Simulation summary

1. Sr₆SbP₅ (P31m): PET-OMat-S (machine-learned potential) (remark: without LO-TO splitting) ω_max(Γ) 332 cm⁻¹
2. potassium hexafluoroantimonate(V) (R3̄): DFT (r2SCAN) (remark: without LO-TO splitting) ω_max(Γ) 655 cm⁻¹